| Formula | Symmetry | System | Functional | Remark | Surface energy γ [J/m2] |
|---|---|---|---|---|---|
| CaNiSi2 | Cmcm | (110) surface, spin-paired calculation | r2SCAN meta-GGA | - | 1.13 |
| InTi4N3 | P63/mmc | (0001) surface | r2SCAN meta-GGA | - | 1.78 |
| Rb7Ce4GdS12 | P2/m | (131) surface | r2SCAN meta-GGA | - | 0.33 |
| Ir2SnTe | P-6m2 | (11-20) surface | r2SCAN meta-GGA | - | 1.08 |
| Mg2MnNi2Cu | Cmcm | (021) surface | r2SCAN meta-GGA | - | 1.61 |
| orthorhombic CsSnBr3 | Pnma | (100) surface, another cut | r²SCAN+rVV10 | perhaps lowered by a distortion | 0.25 |
| KSr7Bi3Te3 | R3 | (02-21) surface | r²SCAN+rVV10 | may be polar | 0.62 |
| LiCuZnTe2 | R3m | (10-11) surface | r2SCAN meta-GGA | - | 0.26 |
| Mg3Ti4Co4Cu3Sb7 | R3 | (10-11) surface, spin-paired calculation | r2SCAN meta-GGA | - | 1.33 |
| GdBi7In8S24 | Cm | (010) surface | r2SCAN meta-GGA | - | 0.40 |
| Y6Mg3O2N2H2Se6 | P-1 | (111) surface | r2SCAN meta-GGA | - | 0.60 |
| Lu2WO6 | P2/c | (013) surface | r2SCAN meta-GGA | - | 1.02 |